First-principles data

At the r2SCAN meta-GGA level, the tetragonal CoMoTiV(110) surface (space group P4mm) (4.3 Å thick) shows a work function of 4.3 eV. At the optB88-vdW level, the monoclinic Pd5Se2(001) surface (space group C2/c) (10.9 Å thick) shows a work function of 5.1 eV.